When reacted GeCl4 (split into Cl3Ge (on O) and Cl (on Hf)) on amorphous HfO2 with 6.7 OH per nm² (coverage 0.84 per nm²) is calculated with r²SCAN on r²SCAN+rVV10 geometries (remark: one small patch, and a learned potential made the glass; other products may be lower), the E_vac(with adsorbate) − E_vac(without adsorbate) is 0.84 eV.